[r²SCAN+rVV10] KSn3Te4 [Cmmm]: crystal density = 5.76 g cm⁻³, decomposition energy (negative if stable) = 54 meV per atom, cohesion energy = 3.10 eV/atom, Fermi-level density of states = 0.46 per eV per atom
[r²SCAN+rVV10] Sr4GeAs4 [P-43n]: E_form = -1.20 eV/atom
[r²SCAN] NdZrSb [I4/mmm], (001) surface plane: surface energy per unit area = 0.75 J/m²
[r²SCAN+rVV10] Al4SnC4 [P6_3mc]: mean atomic volume = 12.4 Å³ per atom